Simulation summary

| Formula | Symmetry | Case | Theory | Result |
|---|---|---|---|---|
| Ca3HfSi2O9 | P21/c | (120) surface | DFT-r2SCAN | E<sub>surf</sub> 1.2 J m⁻² |
| CoZn<sub>3</sub> | P6<sub>3</sub>/mmc | - | DFT-r2SCAN | G-modulus 56 GPa; elastic modulus 146 GPa |